Simulation summary

formula, space group, case, functional, remark, result
SnSSe, P2/m, +1% uniaxial strain along [001], B3PW91, -, theoretical smallest direct gap 2.081 eV
VTi2ZrC4, Pmmm, -2.4% (001) biaxial strain, PET-MAD-S 1.6 (machine-learned potential), -, volume 10 Å³ per atom
In4Se3S, -, sheet, PBEsol, -, mean electron effective mass 0.19 electron masses
Mn2SeTe, R3m, spins ferromagnetic, LAK, doubtful: it includes the strain energy of another functional's geometry, formation energy -0.7 eV per atom
TiSSe, -, "sheet, on the lattice of SnSSe", HSE06, doubtful, ionization potential 6.3 eV
ordered Cd0.5Hg0.5S, P3m1, at the lattice parameters of CdHgSe2, r2SCAN, -, theoretical smallest direct gap 0.318 eV
AgRbS, P4/nmm, -, PBEsol+D3(BJ), -, volume 23 Å³ per atom
ordered ZnS0.5Se0.5, P3m1, -1% (0001) biaxial strain, PET-OMat-S (machine-learned potential), -, volume 22 Å³ per atom